First-principles data

Calculations on BeCdS2 (P-4m2) with r²SCAN with spin–orbit coupling yield a valence-band spin-splitting energy of 0.00 meV and a spin-splitting energy ΔE (CB) of 0.00 meV.